Computed values

Crystal & Case & Functional & Remark & O imaginary frequency, lowest of 3 modes, frozen-host approximation [cm-1] & ν2 of O (fixed host, ν1 ≤ ν2 ≤ ν3) [cm-1] & Highest of the three O vibrational frequencies with host atoms fixed [cm-1] \\
\hline
excess oxygen atom in a-Ti60Ni40 & in one cell, at the highest saddle of the easiest endless path, with nearby atoms Ti 1.90, Ni 1.97, Ti 1.99, Ti 2.07 Å away & r2SCAN & a learned potential made the glass & 123 & 400 & 562 \\